Calculations on a Ga atom (bonded to 4 O; 3.51 Å from the defect) at an O vacancy holding one H (charge -1; as H on metal; the missing O was bonded to 2 Ga and 1 Zn; nearest metals Zn at 1.7 Å, Ga at 1.7 Å, Ga at 2.9 Å, Ga at 3.5 Å and In at 3.8 Å) in low-density a-InGaZnO$_{4}$ (ρ = 4.75 g/cm³) with LAK on r2SCAN geometries (remark: such values missed their lab check; a learned potential made the glass; metals trap two of the electrons, and in HSE06 such forms are almost never as stable as charge +1) yield a ⁷¹Ga C_Q of 10.6 MHz.